Crystal; Space group; Method; Result
strontium silver gallium germanide SrAg2GaGe; I4mm; r²SCAN; "CIELAB lightness L* 78; a* coordinate in CIELAB color space -2; b* coordinate in CIELAB colour space 8; CIELAB chroma C* 9"
Ni5InAs; P4/mmm; r²SCAN; resistivity × MFP, worst axis 36.1 ×10⁻¹⁶ Ω m²
strontium yttrium telluride Sr4YTe5; I4/m; r2SCAN+rVV10; "electric field gradient Vzz at Sr 1.50 ×10²¹ V/m²; quadrupole asymmetry parameter for strontium 0.15; Sr quadrupolar coupling magnitude 11.1 MHz; highest ν_NQR(Sr) 1.84 MHz; electric field gradient Vzz at Y 4.10 ×10²¹ V/m²; quadrupole asymmetry parameter for yttrium 0.00"
(NH4)2C8O4F4; C2/m; r2SCAN+rVV10; "B/G 3.22; longitudinal wave speed cL 4.79 km/s; vt 2.24 km/s; average acoustic velocity 2.52 km/s; Debye temperature TD 364 K; minimum lattice contribution to the thermal conductivity 1.2 W/(m K)"
sodium titanium vanadium oxide Na2TiVO5; Cmc21; r2SCAN+U; "hole effective mass along [100] 3.3 m_e; hole effective mass along the b axis 17 m_e"
K2TlRhBr6; R-3; r2SCAN+rVV10; computed smallest same-k valence-to-conduction gap with SOC 1.55 eV
intermetallic Y3Ag5; P-62m; r²SCAN; "ε2 at 3 eV excluding the intraband (Drude) term 6.2; ε2 at 5 eV excluding the intraband (Drude) term 5.4"
intermetallic U2Ru2Sn; P4/mbm; r²SCAN; "average Bader volume of U 19.8 Å3; average Bader volume of Ru 19.4 Å3; average Bader volume of Sn 22.7 Å3"
intermetallic YbZn2; Imma; r²SCAN; "abs. cross section per particle volume (small sphere in water, 400–700 nm) 22 μm²/μm³; abs. cross section per particle volume (small sphere in water, 700–1350 nm) 4.1 μm²/μm³"
intermetallic Mg2PdBi2; Ibam; r²SCAN; "unscreened Drude plasma frequency ħω_p 4.19 eV; lowest bare plasma energy over all polarisations 3.95 eV; energy of the lowest-lying plasmon 1.95 eV; extent of the optically clear region above the plasmon energy 0.00 eV; negative of the ratio of the real to the imaginary part of the permittivity at 633 nm 0.29; solar-weighted absorptance of an optically thick sample 44 %"
BiGeSbO6; P312; r2SCAN shifted to the HSE06 gap + spin-orbit coupling; "E_onset (direct absorption, α = 1/μm) 3.57 eV; computed excess of the optical onset over the energy gap 0.34 eV; E_onset (direct absorption, α = 10/μm) 3.97 eV; 589 nm absorption coefficient due to k-conserving transitions 0.00 per μm; ideal solar cell efficiency η (thickness L = 0.5 μm, direct absorption) 0.8 %"
intermetallic Ca2MgIr2; Immm; r²SCAN; "position of the reflectivity dip 400 nm; reflectance at the dip 38 %"